Computed values

| Formula | Space group | Case | Theory | Remark | Energy relative to the Cm order with 46% unlike pairs [meV/atom] |
|---|---|---|---|---|---|
| In₄NPAs₂ | P1 | P1 order with 50% unlike pairs | GGA-PBE | doubtful: it relaxed to a cell whose proportions differ from the given one's by over 8% | -8.872 |
| Al8P3As5 | Cm | Cm order with 33% unlike pairs | GFN1-xTB (tight binding) | - | 4.177 |
| InGaAl2Sb4 | P1 | P1 order with 58% unlike pairs | GGA-PBEsol | doubtful: it includes the strain energy of another functional's geometry | -0.741 |
| ordered SnS₀.₇₅Se₁.₂₅ | Cm | Cm order with 54% unlike pairs | DFT-LDA | doubtful: it includes the strain energy of another functional's geometry | 0.347 |
| Ga₄PAsSb₂ | P1 | P1 order with 58% unlike pairs | r2SCAN meta-GGA | doubtful: it includes the strain energy of another functional's geometry | -14.99 |